When the reaction Hf(MeCp)2Me(OMe) → Hf(MeCp)2(OMe)* + Me* (Hf(MeCp)2Me(OMe) = methoxo(methyl)bis(methylcyclopentadienyl)hafnium) on native oxide of tungsten, modeled as amorphous WO3 with 4.1 OH per nm² (supercell area of 1.46 nm²) is calculated with r2SCAN+rVV10 (remark: this method missed its lab check on barriers; a lower path may exist; one patch of a glass that a learned potential made), the activation barrier from the adsorbed state is 1.34 eV and the saddle-point energy relative to the isolated reactants is -0.07 eV.